Computed values

We ran r²SCAN on Pd16B3(110) surface (C2/c) and found that its surface energy is 1.73 J/m².